Computed values

orthorhombic ordered Hf1.5Zr1.5Co2 (space group Amm2, orthorhombic)
functional: r2SCAN
states at the Fermi level per eV per atom of its element (Hf 5d): 0.94
states at the Fermi level per eV per atom of its element (Zr 4d): 0.83
states at the Fermi level per eV per atom of its element (Co 3d): 0.58

RhPt2Ag (space group R-3m)
functional: r2SCAN
electrons per atom (filled shells, Rh 4d): 8.2
band centre from the Fermi level (filled shells, Rh 4d): -2.71 eV
electrons per atom (filled shells, Pt 5d): 9.0
band centre from the Fermi level (filled shells, Pt 5d): -3.35 eV
electrons per atom (filled shells, Ag 4d): 9.8
band centre from the Fermi level (filled shells, Ag 4d): -4.59 eV

Y2AuGa2 (space group C2/m)
functional: r2SCAN
energy of formation: -0.84 eV/atom

tetragonal Ir2CrSi (space group I4/mmm, tetragonal)
functional: r2SCAN
sizes of spin moments (with spin-orbit coupling, Cr): 2.54 μB

BaAlSn2 (space group Cmcm)
functional: r2SCAN
interband ε2 (3 eV): 17
interband ε2 (5 eV): 5.2

trigonal MnFe2I6Br2 (space group P-3, trigonal)
functional: r2SCAN+U+rVV10
mean Bader basin volume (Mn): 13.6 Å³
mean Bader basin volume (Fe): 13.9 Å³
mean Bader basin volume (I): 45.6 Å³
mean Bader basin volume (Br): 41.7 Å³

orthorhombic FeGeO (space group Amm2, orthorhombic)
functional: r2SCAN
electrons per atom (filled shells, O 2p): 5.0
band centre from the Fermi level (filled shells, O 2p): -5.53 eV

Pd12Cu6Bi (space group R-3)
functional: r2SCAN
electrons per atom (filled shells, Bi 6p): 3.0
band centre from the Fermi level (filled shells, Bi 6p): -4.68 eV